Computed values

Crystal  Space group  Case  Method  Remark  Principal component of A(¹⁴N) with the smallest absolute value [MHz]  Intermediate-magnitude principal value of the ¹⁴N hyperfine tensor [MHz]  Largest-magnitude principal component of the nitrogen-14 hyperfine interaction [MHz]  Core-polarization contribution to the ¹⁴N isotropic hyperfine coupling constant [MHz]
hexagonal boron nitride  -  boron–beryllium complex (BN–BeB), at the measured lattice, charge 0, spin 1/2, about Cs symmetry, nucleus: N with 3 B at 1.45 Å, 3.3 Å from the atom with the most spin  HSE06 hybrid DFT  -  1.59  1.63  3.65  -0.55
w-aluminum nitride  -  yttrium–vacancy complex (YAl–VN), charge -1, spin 1, about Cs symmetry, nucleus: N with 4 Al at 1.86 to 1.95 Å, 3.65 Å from the atom with the most spin, mean of 2 alike  HSE06 hybrid DFT  the ground state is unsure  11.6  11.7  15.4  -0.99
β-Si3N4  P63/m  Al on Si's site next to Hf on Si's site, charge 0, spin 1/2, about Cs symmetry, nucleus: N with 3 Si at 1.75 to 1.77 Å, 2.83 Å from the atom with the most spin, mean of 2 alike  HSE06 hybrid DFT  -  2.21  2.21  19.7  -5.71
sinoite (disilicon dinitride oxide)  -  manganese dopant on a silicon site (MnSi), charge +1, spin 1, about C1 symmetry, nucleus: N with 1 Mn at 1.76 Å and 2 Si at 1.76 Å, 1.76 Å from the atom with the most spin, the lower in isotropic coupling's size of 2 such  HSE06 hybrid DFT  -  1.10  -3.46  -8.48  -0.57